DFT results

Crystal & Theory & Remark & Result \\
\hline
O vacancy occupied by a single H atom in amorphous In-Ga-Zn-O (In:Ga:Zn = 1:1:4) & DFT-r2SCAN & a learned potential made the glass; not checked against measurements; the RPA puts such levels lower in energy; some of its traps are shallow in r2SCAN, and may ionise in a larger cell & standard deviation over sites of the transition level (+1/-1) 0.21 eV; standard deviation over sites of the transition level (+1/-1, after any downhill hop at each charge) 0.19 eV \\
an O vacancy holding two H in amorphous In-Ga-Zn oxide (In:Ga:Zn = 5:1:6) & HSE06 (relaxed in HSE06) & a learned potential made the glass; not checked against measurements; the RPA puts such levels lower in energy; some of its traps are shallow in r2SCAN, and may ionise in a larger cell & standard deviation over sites of the transition level (+2/0) 0.23 eV; standard deviation over sites of the transition level (+2/0, after any downhill hop at each charge) 0.29 eV \\